When bct indium is calculated with PBE+D3(BJ), the average DOS within approximately ±0.2 eV of the Fermi level is 0.452 states/eV per atom, the average band velocity magnitude at EF is 14.91 10⁵ m/s, the VRH shear modulus G is 4.46 GPa, the VRH Young's modulus is 12.91 GPa, the C11 is 50.75 GPa and the C12 is 34.98 GPa. Experiment gives it a shear modulus of 3.68 GPa (A6), a Young's modulus of 10.7 GPa (298 K), a C11 of 45.2 GPa (tetragonal, single crystal) and a C12 of 40 GPa (single crystal).
When Cr3Ge (Pm-3m) is calculated with DFT-LDA, the average DOS within approximately ±0.2 eV of the Fermi level is 1.446 states/eV per atom and the average band velocity magnitude at EF is 2.298 10⁵ m/s.